Calculated properties

formula & space group & system & functional & result \\
\hline
titanium molybdenum silicide TiMo2Si6 & C222, #21 & - & DFT-PBEsol & longest distance from Mo to its first shell of neighbours 2.716 Å \\
ordered W0.25Mo0.75Se2 & Pmm2, #25 & [100] axis strained uniaxially by +2.25% & rev-vdW-DF2 & longest distance from Mo to its first shell of neighbours 2.553 Å; mean transverse strain -0.461 % \\
molybdenum chromium nitride Mo2CrN3 & Cmc21, #36 & +1.2% biaxial strain parallel to (001) & DFT-PBEsol & longest distance from Mo to its first shell of neighbours 2.180 Å; strain normal to the (001) plane -0.808 % \\
Nb-Mo compound Nb2Mo5 & Fmmm, #69 & [100] axis strained uniaxially by +2% & DFT-PBEsol & longest distance from Mo to its first shell of neighbours 3.226 Å; mean transverse strain -0.519 % \\
tungsten molybdenum silicide W2MoSi6 & C222, #21 & +1% biaxial strain parallel to (010) & DFT-PBEsol & longest distance from Mo to its first shell of neighbours 2.656 Å; strain normal to the (010) plane -0.485 % \\
ordered W0.5Mo0.5S2 & Pm, #6 & +1.5% biaxial strain parallel to (001) & PBE+D3(BJ) & longest distance from Mo to its first shell of neighbours 2.419 Å; strain normal to the (001) plane -0.751 % \\
ordered Si0.25Ge1.75Mo & Pm, #6 & +3% biaxial strain parallel to (001) & DFT-r2SCAN & longest distance from Mo to its first shell of neighbours 2.847 Å; strain normal to the (001) plane -1.381 % \\
niobium tungsten molybdenum selenide NbWMo2Se8 & Pmm2, #25 & +1.6% biaxial strain parallel to (010) & PBE+D3(BJ) & longest distance from Mo to its first shell of neighbours 2.546 Å; strain normal to the (010) plane -0.616 % \\
Ti3MoSi2C6 & C2 & +1% biaxial strain in the (001) plane & DFT-r2SCAN & longest distance from Mo to its first shell of neighbours 2.007 Å; strain normal to the (001) plane -1.209 % \\
tungsten molybdenum nitride WMo2N3 & Cmc21, #36 & -0.75% biaxial strain parallel to (001) & DFT-r2SCAN & longest distance from Mo to its first shell of neighbours 2.192 Å; strain normal to the (001) plane 0.468 % \\
molybdenum chromium boride MoCrB8 & C2/m, #12 & at a pressure of 6 GPa & DFT-PBE & longest distance from Mo to its first shell of neighbours 2.296 Å; change in volume -2.120 % \\
TaWMo2Se8 & Cm & +2.25% uniaxial strain along [001] & PBE+D3(BJ) & longest distance from Mo to its first shell of neighbours 2.561 Å; mean transverse strain -0.385 % \\